r2SCAN+rVV10 gives a shorted capacitor of wurtzite Al0.67Sc0.33N (0001) between Pt(111) electrodes (8 cation planes thick, ordered alloy with zigzag chains of the rarer cation, fcc Pt strained to fit the film, abrupt single-domain model, polarized from bottom to top, with one added N atom in the layer of cation plane 2 from the bottom, one per 55 Å², neutral cell) (remark: not checked against measurements) a raw formation energy of an added N atom with respect to N2 at 0 K of 2.71 eV, an electrons transferred from defect to bottom-electrode atoms (Bader) of -0.04, a net electrons gained by the top electrode's host atoms from the defect (QTAIM) of -0.03 and a Bader charge of the added N of -1.30 e.